Simulation summary

Formula & Symmetry & Case & Theory & Remark & Result & lab value \\
\hline
RuEuAs & P4/nmm, no. 129 & - & rVV10 & - & density of states within about 0.2 eV of the Fermi level 1.361 states/eV per atom; spin polarisation near the Fermi level 43.39 %; shear modulus (Hill average) 42.37 GPa; Young's modulus (Hill average) 106.6 GPa; elastic constant C11 147.4 GPa; elastic constant C12 53.19 GPa & - \\
Ce$_2$O$_2$Cl$_5$ & Cmmm, no. 65 & -2.25% biaxial (010) strain at constant perpendicular cell length & r2SCAN & - & density of states within about 0.2 eV of the Fermi level 0.642 states/eV per atom; energy relative to the unstrained cell 12.60 meV/atom; mean in-plane stress, positive in tension -3.699 GPa & - \\
Au$_5$Ni & C2/m, no. 12 & - & N12 & - & density of states within about 0.2 eV of the Fermi level 0.425 states/eV per atom & - \\
MnNi4 & I4/m & - & r2SCAN & - & density of states within about 0.2 eV of the Fermi level 0.795 states/eV per atom; spin polarisation near the Fermi level -59.50 %; largest spin moment on one atom 3.648 μB; orbital moment of the most magnetic element 0.010 μB & Ni0.8Mn0.2 (alloy): ordered moment = 0.98 μB (for Mn, 96 K, in 20 kOe field, neutron diffuse scattering) \\
ScCuGa2 & Cmcm & - & LDA & - & density of states within about 0.2 eV of the Fermi level 0.443 states/eV per atom & - \\
CuSr & R$\bar{3}$m, no. 166 & +1.5% biaxial (0001) strain at constant perpendicular cell length & r2SCAN & - & density of states within about 0.2 eV of the Fermi level 0.547 states/eV per atom; mean Fermi velocity 5.257 10⁵ m/s; energy relative to the unstrained cell 3.091 meV/atom; mean in-plane stress, positive in tension 1.093 GPa & - \\
Pd$_3$NbTa & P4mm, no. 99 & - & r2SCAN & - & density of states within about 0.2 eV of the Fermi level 0.608 states/eV per atom & - \\
K2TaBr6 & Fm-3m & +1.2% uniaxial strain along [110] & r2SCAN & - & density of states within about 0.2 eV of the Fermi level 0.973 states/eV per atom; energy relative to the unstrained cell 0.295 meV/atom; uniaxial stress, positive in tension 0.216 GPa & - \\
InCuAg$_2$S$_4$ & I$\bar{4}$2m, no. 121 & biaxially strained by -0.8% in the (001) plane & r2SCAN & doubtful: the average over energy may be far from the value at the Fermi level itself, and can even change the other way & density of states within about 0.2 eV of the Fermi level 0.685 states/eV per atom & - \\
AlB2-type TaB2 & P6/mmm & +3.6% shear strain between [0001] and [11-20] & r²SCAN-L & - & density of states within about 0.2 eV of the Fermi level 0.345 states/eV per atom; mean Fermi velocity 8.404 10⁵ m/s; energy relative to the unstrained cell 7.889 meV/atom; shear stress 7.577 GPa & - \\
Al$_6$Cu$_3$Co & P3m1, no. 156 & - & r²SCAN-L & - & density of states within about 0.2 eV of the Fermi level 0.186 states/eV per atom & - \\
Zn$_4$SnSeTe$_4$ & I4/mmm, no. 139 & - & r2SCAN & - & density of states within about 0.2 eV of the Fermi level 0.266 states/eV per atom & - \\